Calculated properties

* GdCu8P4 (space group I4/m): PBE+U cell volume per atom 14.4 Å^3/atom
* CoNi4Si10 (space group I4/m), +2% biaxial strain in the (001) plane: GFN1-xTB (tight binding) cell volume per atom 15.0 Å^3/atom
* CoRu3Si8 (space group Pm-3m): SevenNet-l3i5 (machine-learned potential) cell volume per atom 14.7 Å^3/atom
* rhombohedral In₃GaS₆ (space group R3): DFT (r2SCAN) cell volume per atom 21.2 Å^3/atom